CaCu4Ga (P-6m2) was studied in PBE, from the Fermi surface, where its mean free-carrier plasma frequency ω_pl equals 6.19 eV.
ScAuGe (P-6m2) was studied in r2SCAN, from the Fermi surface, where its mean free-carrier plasma frequency ω_pl equals 1.46 eV.
cubic Laves phase HfV2 was studied in r2SCAN, from the Fermi surface, where its mean free-carrier plasma frequency ω_pl equals 3.36 eV.
Within r2SCAN, from the Fermi surface, Hf2In5 (P4/mbm) is found to have a mean free-carrier plasma frequency ω_pl of 3.35 eV.
Within r2SCAN, from the Fermi surface, Os2BeSi (P4/mmm) is found to have a mean free-carrier plasma frequency ω_pl of 8.78 eV.
Within r2SCAN+rVV10, from the Fermi surface, LuHf5CoTe2 (Amm2) is found to have a mean free-carrier plasma frequency ω_pl of 3.26 eV.
Within r2SCAN, from the Fermi surface, NaRe2O6 (Fm-3m) is found to have a mean free-carrier plasma frequency ω_pl of 5.89 eV.
Within r2SCAN, from the Fermi surface, LiAu2Al (Fm-3m) is found to have a mean free-carrier plasma frequency ω_pl of 8.77 eV.
Within r2SCAN+rVV10, from the Fermi surface, PtTaTe5 (Cmcm) is found to have a mean free-carrier plasma frequency ω_pl of 3.06 eV.
Within r2SCAN, from the Fermi surface, ThCo2Ir3 (P6/mmm) is found to have a mean free-carrier plasma frequency ω_pl of 3.01 eV.
Within r2SCAN, from the Fermi surface, SrZnSi (P6_3/mmc) is found to have a mean free-carrier plasma frequency ω_pl of 1.75 eV.
Within r2SCAN, from the Fermi surface, CuAl8 (I4/mmm) is found to have a mean free-carrier plasma frequency ω_pl of 9.66 eV.